Within phonons alone in r2SCAN, at 300 K, TiTa3C2N2 [R-3m] is found to have a mean free path of electrons at 300 K in r2SCAN of 1.9 nm. Within phonons alone in r2SCAN, at 300 K, CaZn2Al2Ge2 [P-6m2] is found to have a mean free path of electrons at 300 K in r2SCAN of 24.7 nm.